Compound	Symmetry	Theory	Remark	ΔH_mix relative to NaGeTaO5 (C2/c) and LiGeTaO5 (C2/c) [meV atom⁻¹]
ordered Na0.5Li0.5GeTaO5	No. 5	r2SCAN meta-GGA	doubtful: it includes the strain energy of another functional's geometry	17.40